{"compound": "a (110) superlattice of perovskite SrTiO3 and BaZrO3", "system": "3 and 1 cation planes in turn, stress-free, space group Pmc21, pseudocubic axes a ≤ b, single domain at 0 K and fixed strain", "method": "r2SCAN+rVV10 with PBEsol's Born charges and ε∞", "remark": "this method missed its lab check; the cell is polar, so this may be a frozen ferroelectric's response; omits the quantum motion that keeps real SrTiO3 non-polar", "lowest principal static permittivity": 32.6, "middle principal static permittivity": 94.1, "highest principal static permittivity": 151}
{"compound": "perovskite SrTiO3 with 1 substitutional Y_Ti and 1 interstitial H in 4 formula units", "system": "lowest arrangement found, stress-free, space group P1, pseudocubic axes a ≤ b ≤ c, single domain at 0 K and fixed strain", "method": "LDA", "remark": "the same calculation in r2SCAN+rVV10 missed its lab check; the cell is polar, so this may be a frozen ferroelectric's response; omits the quantum motion that keeps real SrTiO3 non-polar", "lowest principal static permittivity": 23.3, "middle principal static permittivity": 72.7, "highest principal static permittivity": 98.1}
{"compound": "TiO2:Ce (rutile, 1 Ce_Ti in 8 f.u.)", "system": "stress-free, space group Cm, the ideal rutile cell's axes a ≤ b, single domain at 0 K and fixed strain", "method": "r2SCAN+rVV10 with PBEsol's Born charges and ε∞", "remark": "this method missed its lab check; functionals disagree on how polar it is; the cell is polar, so this may be a frozen ferroelectric's response; its symmetry isn't settled; undoped rutile TiO2 comes out much too soft", "lowest principal static permittivity": 67.1, "middle principal static permittivity": 128, "highest principal static permittivity": 198}
{"compound": "rutile TiO2 supercell (12 formula units) containing 2 oxygen vacancies and 4 Al substituting for Ti", "system": "one quasi-random cell, stress-free, space group Pm, the ideal rutile cell's axes a ≤ b, single domain at 0 K and fixed strain", "method": "PBEsol", "remark": "the same calculation in r2SCAN+rVV10 missed its lab check; undoped rutile TiO2 comes out much too soft", "lowest principal static permittivity": 34.7, "middle principal static permittivity": 40.9, "highest principal static permittivity": 50.3}
{"compound": "rutile TiO2 with 2 Er for Ti and 1 O vacancy in 8 formula units", "system": "lowest arrangement found, stress-free, space group Imm2, the ideal rutile cell's axes a ≤ b, single domain at 0 K and fixed strain", "method": "LDA", "remark": "the same calculation in r2SCAN+rVV10 missed its lab check; undoped rutile TiO2 comes out much too soft", "lowest principal static permittivity": 14.4, "middle principal static permittivity": 38.2, "highest principal static permittivity": 44.4}
{"compound": "rutile TiO2 with 1 Ti replaced by Mg and 2 interstitial hydrogen in a supercell of 16 formula units", "system": "lowest arrangement found, stress-free, space group P-1, the ideal rutile cell's axes a ≤ b, single domain at 0 K and fixed strain", "method": "LDA", "remark": "the same calculation in r2SCAN+rVV10 missed its lab check; the rutile cell can't hold a distortion that may lower it; functionals disagree over twofold along one direction; functionals disagree on whether it's polar; undoped rutile TiO2 comes out much too soft", "lowest principal static permittivity": 84.8, "middle principal static permittivity": 113, "highest principal static permittivity": 215}
{"compound": "Ruddlesden-Popper-type Sr4Ti3O10 with 1 La and 1 Al substituting for Sr and Ti, respectively, per 2 formula units", "system": "lowest arrangement found, stress-free, space group C2, the ideal Ruddlesden-Popper cell's axes a ≤ b, single domain at 0 K and fixed strain", "method": "r2SCAN+rVV10 with PBEsol's Born charges and ε∞", "remark": "this method missed its lab check; functionals disagree over twofold along one direction; the soft mode is very sensitive to the pseudopotentials", "lowest principal static permittivity": 27.8, "middle principal static permittivity": 91.2, "highest principal static permittivity": 159}
{"compound": "a (110) superlattice of rutile TiO2 and ZrO2", "system": "3 and 1 cation planes in turn, stress-free, space group Pm, the ideal rutile cell's axes a ≤ b, single domain at 0 K and fixed strain", "method": "r2SCAN+rVV10 with PBEsol's Born charges and ε∞", "remark": "this method missed its lab check; the rutile cell can't hold a distortion that may lower it; functionals give different space groups; the cell is polar, so this may be a frozen ferroelectric's response; undoped rutile TiO2 comes out much too soft", "lowest principal static permittivity": 27.1, "middle principal static permittivity": 107, "highest principal static permittivity": 179}